Formula  Symmetry  Functional  Remark  Energy of formation [eV per atom]  measured
orthorhombic silver tantalate (AgTaO3)  Cmcm  DFT (PBEsol)  -  -1.90  -
cubic niobium(III) nitride (NbN)  Fm-3m  optB88-vdW  -  -1.22  NbN (phase not stated): formation enthalpy = -59 kcal/mol (298 K)
Al2PbSnO6  P4/mmm  vdW-DF-C09  -  -0.74  -
monoclinic AlGaS3  Cm  PBE+D3(BJ)  doubtful: it includes the strain energy of another functional's geometry  -0.93  -
orthorhombic AuInO  Cmme  DFT (PBE)  -  -0.29  -
rhombohedral MnLiC2O6  R32  DFT (PBE)  -  -1.52  -
trigonal Sn4S3Se3Te2  P3m1  optB88-vdW  doubtful: it includes the strain energy of another functional's geometry  -0.06  -
orthorhombic BiSbSeTe2  Imm2  DFT (PBE)  -  -0.03  -